DFT results

Task: estimate the r²SCAN+rVV10 result for a surface W atom (bonded to 10 W, and to 2 C and Mo of the adsorbate; 0.1 Å above the adsorbate-free surface's top heavy atom) beside intact adsorbed Mo(C6H6)2 on pristine tungsten (110) substrate (coverage 0.88 per nm²) (remark: partly dissociated, with a bond stretched by over 18%).
Answer: min. W-W bond distance 2.68 Å, longest W–W bond length 3.25 Å, length of the shortest tungsten–carbon bond to the adsorbate 2.32 Å, max. W-C bond length (substrate-adsorbate) 2.33 Å and distance from surface W to the bonded Mo atom of the adsorbate 2.98 Å